Computed values

formula, symmetry, system, functional, formation energy [eV per atom], expt.
YMg2Zr5CN7, I4mm, -, r²SCAN, -1.7, -
radium telluride (RaTe3), #113, -, r²SCAN+rVV10, -1.0, -
magnesium scandium oxide (Mg2ScO3), #164, -, r²SCAN, -2.9, -
chromium oxide (Cr16O25), #147, -, r²SCAN+U, -2.3, -
TiNbO3N, #4, -, r²SCAN, -2.6, -
potassium magnesium niobium oxide (K2MgNb4O8), #166, -, HSE, -2.3, -
thorium manganese iron phosphide (ThMnFe3P12), #148, -, r²SCAN, -0.6, -
ordered GeTe0.75Se0.25, #160, -, r²SCAN+rVV10, -0.1, -
ScGeSe3, R-3, -, r²SCAN+rVV10, -1.1, -
SrAuSb, P63/mmc, -, r²SCAN, -1.0, -
platinum sulfide (PtS), #131, -, r²SCAN+rVV10, -0.5, formation enthalpy = -81.6 kJ/mol (cooperite)
Hf4Sb5Te3, #25, -, r²SCAN, -0.6, -
aluminum tin oxide (Al2Sn2O7), #227, -, r²SCAN, -2.2, -
titanium ruthenium osmium phosphide (Ti3Ru2OsP3), #62, -, r²SCAN+rVV10, -1.1, -
GeTe, #198, NM calculation, r²SCAN, 0.0, GeTe (R3m): formation enthalpy = -33.5 kJ/mol
half-Heusler LaPtBi, #216, -, r²SCAN, -1.2, -